{"compound": "α-cristobalite SiO2(101) surface with 4.9 single silanol groups per nm²", "system": "band of the O-H stretch of weakly hydrogen-bonded OH bonded to Si (the higher in wavenumber of 2 such; 2 modes per cell) at the reacting site before the step Ru(chd)(CO)3 → Ru(chd)(CO)2* + CO (chd = 1,3-cyclohexadiene), A_cell = 1.6 nm²", "method": "DFT-PBEsol", "remark": "not checked against measurements", "infrared intensity (per cell, field normal to the surface) [km/mol]": 3.6}
{"compound": "Si(100)-(2×1):H,NH2 (one of each per dimer, NH2 at the same end of every dimer in a row)", "system": "band of the antisymmetric C-H stretch of CH3 bonded to N (the lower in wavenumber of 2 such; 3 modes per cell) at the reacting site after the step N-H* + Hf(NEtMe)4 → N-Hf(NEtMe)3* + HNEtMe, A_cell = 1.2 nm²", "method": "DFT-PBEsol", "remark": "not checked against measurements; the product may have lower forms; rough, from few k-points", "infrared intensity (per cell, summed over both in-plane directions) [km/mol]": 130}